Calculated properties

We ran DFT-r2SCAN on hexagonal Nb₂Mo₂AlC₃ (No. 194) and found that its C11 is 448 GPa, its C12 is 143 GPa, its C13 is 140 GPa, its C33 is 383 GPa and its C44 is 105 GPa.
We ran r2SCAN+rVV10 on orthorhombic Sr₅Cd₂Sb₅F (No. 63) and found that its Cd 4d PDOS per atom integrated over occupied states is 10, its DOS-weighted average of E − EF over occupied Cd 4d states is -9.12 eV, its Sb 5s PDOS per atom integrated over occupied states is 1.8, its DOS-weighted average of E − EF over occupied Sb 5s states is -9.01 eV, its Sb 5p PDOS per atom integrated over occupied states is 4.6 and its DOS-weighted average of E − EF over occupied Sb 5p states is -2.04 eV.
When trigonal Ti₂MnCo₃ (No. 164) is calculated with DFT-r2SCAN (remark: metallic, and in good metals electrons carry most of the heat), the ratio of bulk modulus to shear modulus is 1.66, the longitudinal elastic wave velocity (vl) is 6.48 km s⁻¹, the transverse speed of sound is 3.75 km s⁻¹, the average sound velocity is 4.16 km s⁻¹, the Debye temperature TD is 529 K and the theoretical minimum κL is 1.4 W/(m·K).
When trigonal Hf₄CP₂N (No. 164) is calculated with DFT-r2SCAN, the mean Bader charge on hafnium atoms is 1.87 e, the mean Bader charge on carbon atoms is -2.21 e, the mean Bader charge on phosphorus atoms is -1.64 e and the mean Bader charge on nitrogen atoms is -1.99 e.